Calculated properties

We ran PET-OMat-S+D3(BJ) (machine-learned potential) on C16Cl8N2 (P-1) and found that its bulk elastic modulus is 12 GPa.

When C4HfMoTi2 (C2/m, #12) is calculated with PBEsol, the bulk elastic modulus is 284 GPa.

When Lu6MnAs2 (P-62m) is calculated with PET-OMat-S (machine-learned potential), the bulk elastic modulus is 61 GPa.

We ran r2SCAN on PdSe (P63/mmc, #194) and found that its bulk elastic modulus is 120 GPa.

When Ge6Si5Zr (C222, #21) is calculated with PET-OMat-S (machine-learned potential), the bulk elastic modulus is 65 GPa.

When Gd3OZn (R-3m, #166) is calculated with PBEsol, the bulk elastic modulus is 81 GPa.

When Ag3TlZrS4 (P-43m) is calculated with PBEsol, the bulk elastic modulus is 42 GPa.

When NbB2 (P63/mmc) is calculated with PET-OMAD-S (machine-learned potential), the bulk elastic modulus is 246 GPa.

When Co4PtTi (F-43m, #216) is calculated with PBEsol, the bulk elastic modulus is 229 GPa.

We ran PBEsol on Ag8Fe (I4/mmm) (remark: not the ground state) and found that its bulk elastic modulus is 122 GPa.

We ran LDA on AlYZn2 (Fm-3m, #225) and found that its bulk elastic modulus is 87 GPa.

We ran PET-OMat-S (machine-learned potential) on LaAgGa (P63/mmc) and found that its bulk elastic modulus is 56 GPa.